Simulation summary

With SG4, we obtain for Cu5AuAg2In6Sn2 in No. 42 (remark: doubtful: it includes the strain energy of another functional's geometry) an energy relative to the composition-weighted average of Au3AgIn3Sn and Cu3AgIn3Sn in their Pmm2 forms of 7.776 meV per atom.